Computed values

| Compound | Method | net energy change on hopping [eV] |
|---|---|---|
| Si diffusion step in model C of non-crystalline SiO2 (O-Si⁴⁺-O route around site 33, Si-O-Si bridges at 126° and 155°) | HSE06 (VASP, on relaxed structures) | 0.190 |